First-principles data

crystal & system & theory & remark & result \\
\hline
hydroxylated α-Al2O3(0001), with 15.3 bridging OH per nm² & Br atom (bonded to Ti; accepting an H bond from O; one of 4 alike) of intact adsorbed TiBr4, coverage 0.73 per nm² & HSE06 ΔSCF on r2SCAN+rVV10 geometries & its lab check passed, but had no case like this & core-level Br 3d5/2 binding energy (from the vacuum level of the adsorbate-free surface, calibrated to one measured line) 72.37 eV \\
(2×2)-O/Ru(0001) (0.25 ML, hcp hollow) & Br atom (bonded to H, and to Ru of the surface; donating an H bond to O) of intact adsorbed HBr, at a coverage of 0.99/nm² & RPBE ΔSCF on r2SCAN+rVV10 geometries & at best metastable, as a reacted form is lower & core-level Br 3d5/2 binding energy (from the Fermi level, calibrated to one measured line) 70.54 eV \\